{"formula": "BaMgTe2", "sg": "Pnma", "xc": "r²SCAN", "ΔE_f [eV atom⁻¹]": -1.56}
{"formula": "Cd7PdCl12F6", "sg": "P312", "xc": "HSE06+D3", "ΔE_f [eV atom⁻¹]": -1.48}
{"formula": "Cu4O3(O2)", "sg": "P-4m2, #115", "xc": "GGA-PBEsol", "ΔE_f [eV atom⁻¹]": -0.47}
{"formula": "Zr6B4AsN3", "sg": "P-6m2, #187", "xc": "r²SCAN", "ΔE_f [eV atom⁻¹]": -1.36}
{"formula": "MgZrCl6", "sg": "P-31c", "xc": "r2SCAN+rVV10", "ΔE_f [eV atom⁻¹]": -2.20}
{"formula": "NdRhO3", "sg": "P21/m, #11", "xc": "r2SCAN+rVV10", "ΔE_f [eV atom⁻¹]": -2.40}
{"formula": "ordered Cs0.5K1.5SnCl4", "sg": "P1, #1", "xc": "r2SCAN+rVV10", "ΔE_f [eV atom⁻¹]": -1.84}
{"formula": "MoB2S4", "sg": "P3m1", "xc": "r2SCAN+rVV10", "ΔE_f [eV atom⁻¹]": -0.69}
{"formula": "Ce8ThC9", "sg": "I4/mmm, #139", "xc": "r²SCAN", "ΔE_f [eV atom⁻¹]": -0.22}
{"formula": "Ti3Os2C2", "sg": "R-3m, #166", "xc": "r²SCAN", "ΔE_f [eV atom⁻¹]": -0.55}
{"formula": "Ca2Rh2Zn", "sg": "Immm", "xc": "r²SCAN", "ΔE_f [eV atom⁻¹]": -0.49}
{"formula": "Ce2ZrO6", "sg": "P21/m, #11", "xc": "r²SCAN", "ΔE_f [eV atom⁻¹]": -3.68}
{"formula": "K2Cu2Pt3S8", "sg": "C2/m", "xc": "r²SCAN", "ΔE_f [eV atom⁻¹]": -0.63}
{"formula": "Pt5AlSi", "sg": "P4/mmm, #123", "xc": "r²SCAN", "ΔE_f [eV atom⁻¹]": -0.74}
{"formula": "Fe3Zn3B", "sg": "Pm", "xc": "r²SCAN", "ΔE_f [eV atom⁻¹]": 0.15}
{"formula": "CaAg9Au17", "sg": "Imm2", "xc": "r²SCAN", "ΔE_f [eV atom⁻¹]": -0.11}
{"formula": "Ba2BiInS5", "sg": "Pnma, #62", "xc": "r2SCAN+rVV10", "ΔE_f [eV atom⁻¹]": -1.47}
{"formula": "CsGdIr4Si4", "sg": "P4/mmm, #123", "xc": "r²SCAN", "ΔE_f [eV atom⁻¹]": -0.82}
{"formula": "Nb2S", "sg": "Fmm2, #42", "xc": "r2SCAN+D4", "ΔE_f [eV atom⁻¹]": -0.81}
{"formula": "Pd5Au4Sn", "sg": "P-4m2", "xc": "r²SCAN", "ΔE_f [eV atom⁻¹]": -0.26}
{"formula": "ordered Ge0.125Si0.875", "sg": "P63mc, #186", "xc": "r²SCAN", "ΔE_f [eV atom⁻¹]": 0.02}
{"formula": "In15IrO24", "sg": "R-3, #148", "xc": "HSE", "ΔE_f [eV atom⁻¹]": -1.57}
{"formula": "Ti6Sn2C", "sg": "Fm-3m, #225", "xc": "r²SCAN", "ΔE_f [eV atom⁻¹]": -0.52}
{"formula": "Ca16La7ZnSb8O48", "sg": "P1, #1", "xc": "r2SCANh", "ΔE_f [eV atom⁻¹]": -2.77}
{"formula": "TlGaF4", "sg": "I4/mcm, #140", "xc": "r²SCAN", "ΔE_f [eV atom⁻¹]": -2.63}
{"formula": "rutile TaO2", "xc": "r²SCAN", "ΔE_f [eV atom⁻¹]": -2.81}
{"formula": "Ti2WO7", "sg": "C2/m", "xc": "r²SCAN", "ΔE_f [eV atom⁻¹]": -2.85}
{"formula": "BaSnTeIF", "sg": "P4/nmm", "xc": "optB86b-vdW", "ΔE_f [eV atom⁻¹]": -1.90}
{"formula": "KCa2Nb3O10", "sg": "P21, #4", "xc": "r²SCAN", "ΔE_f [eV atom⁻¹]": -3.05}
{"formula": "GaRhV2O8", "sg": "C2/m, #12", "xc": "r2SCAN+U", "ΔE_f [eV atom⁻¹]": -2.03}
{"formula": "Nd4O5Se", "sg": "P-3m1, #164", "xc": "r²SCAN", "ΔE_f [eV atom⁻¹]": -3.45}
{"formula": "KCuMgSnS4", "sg": "P31, #144", "xc": "HSE", "ΔE_f [eV atom⁻¹]": -0.92}